DFT results

r²SCAN gives Zr4CoNi3Ge4 (I-42m) a D(E) averaged from about 0.4 eV below to about 0.4 eV above EF of 0.620 states/eV per atom.
WC predicts that ordered V3Mo0.5W0.5Mn4 (Fmmm, #69) has a D(E) averaged from about 0.4 eV below to about 0.4 eV above EF of 0.812 states/eV per atom.
HSE predicts that Ru_Rh (4-fold site) in AgRh3Sr2Sb4 (P-4m2, #115) (Ru doping level: 8.33%) has a D(E) averaged from about 0.4 eV below to about 0.4 eV above EF of 0.396 states/eV per atom.
r2SCAN+rVV10 predicts that CuAu2 (I4/mmm, #139) (remark: doubtful: the cells may differ in a second way, such as a distortion that only some of them made, so their differences needn't come from the stated change) has a D(E) averaged from about 0.4 eV below to about 0.4 eV above EF of 0.266 states/eV per atom.
GGA-PBEsol gives V_Ca^{0} (13-fold site) in AlZnCa6 (C2/m, #12) (32-atom supercell) a D(E) averaged from about 0.4 eV below to about 0.4 eV above EF of 0.906 states/eV per atom.
AM05 predicts that Pt_Ag (site 4 of 5) in Al7Ag5 (Pm, #6) (1-in-10 replacement) has a D(E) averaged from about 0.4 eV below to about 0.4 eV above EF of 0.318 states/eV per atom.
GGA-PBEsol gives a neutral Zn vacancy in Hf4AuZnC2 (P-6m2) (32-atom cell) a D(E) averaged from about 0.4 eV below to about 0.4 eV above EF of 0.611 states/eV per atom.
r²SCAN gives Te_P (site 1 of 3) in RhIr3Ca2P4 (C222, #21) (1-in-12 replacement) a D(E) averaged from about 0.4 eV below to about 0.4 eV above EF of 0.443 states/eV per atom.
GGA-PBEsol gives Li_Mg (site 1 of 2) in YMg6Ca (P4/mmm, #123) (1-in-24 replacement) a D(E) averaged from about 0.4 eV below to about 0.4 eV above EF of 0.756 states/eV per atom.
HSE03 gives SrFeGa4 (Pmma) a D(E) averaged from about 0.4 eV below to about 0.4 eV above EF of 0.331 states/eV per atom, a degree of spin polarisation around EF of -23.73 % and a largest single-site spin moment (m_max) of 2.560 Bohr magnetons.
DFT-LDA predicts that a neutral Y interstitial in BaYB12 (Fm-3m) (56-atom cell) has a D(E) averaged from about 0.4 eV below to about 0.4 eV above EF of 0.126 states/eV per atom.
OFR2 gives Ca2Ir3Rh (R-3m) a D(E) averaged from about 0.4 eV below to about 0.4 eV above EF of 0.938 states/eV per atom.
HSE predicts that V_Ti^{0} (8-fold site) in Ru2TaTi3 (P4/mmm, #123) (24-atom supercell) has a D(E) averaged from about 0.4 eV below to about 0.4 eV above EF of 0.583 states/eV per atom.
r²SCAN predicts that Be_Ir in SnIr (P-3m1, #164) (1-in-18 replacement) has a D(E) averaged from about 0.4 eV below to about 0.4 eV above EF of 0.417 states/eV per atom.
HSE gives Li_i^{0} in Ge5Si2C (Cm, #8) (32-atom supercell) a D(E) averaged from about 0.4 eV below to about 0.4 eV above EF of 0.087 states/eV per atom.
LDA+U gives CaNi3O4 (Pm-3n) a D(E) averaged from about 0.4 eV below to about 0.4 eV above EF of 0.051 states/eV per atom.
HSE predicts that Ir_i^{0} in IrGe4 (C2/c, #15) (30-atom supercell) (remark: doubtful: the cells may differ in a second way, such as a distortion that only some of them made, so their differences needn't come from the stated change) has a D(E) averaged from about 0.4 eV below to about 0.4 eV above EF of 0.166 states/eV per atom.
r²SCAN gives N_C (site 2 of 2) in Hf5C3Sn2 (C2/m, #12) (1-in-9 replacement) a D(E) averaged from about 0.4 eV below to about 0.4 eV above EF of 0.292 states/eV per atom.
HSE predicts that V_Ta^{0} in TaZrC2 (R-3m, #166) (32-atom supercell) has a D(E) averaged from about 0.4 eV below to about 0.4 eV above EF of 0.162 states/eV per atom.
rev-vdW-DF2 gives SnZnAu2Sr (I-4m2, #119) a D(E) averaged from about 0.4 eV below to about 0.4 eV above EF of 0.447 states/eV per atom.
r²SCAN predicts that Hf_Y in ZnRu2YLa (Cm, #8) (1-in-6 replacement) has a D(E) averaged from about 0.4 eV below to about 0.4 eV above EF of 0.709 states/eV per atom.
r²SCAN gives VNb2Ta4 (P2_1/m, #11) a D(E) averaged from about 0.4 eV below to about 0.4 eV above EF of 1.321 states/eV per atom.
r²SCAN gives Li_Ga in AlGa4Ir (I4/mcm, #140) (1-in-16 replacement) a D(E) averaged from about 0.4 eV below to about 0.4 eV above EF of 0.332 states/eV per atom.
BEEF-vdW gives Li_Au (next to 5 Au, 4 Ca and 1 Sc) in Au4ScCa (P4/mmm, #123) (1-in-16 replacement) a D(E) averaged from about 0.4 eV below to about 0.4 eV above EF of 0.500 states/eV per atom.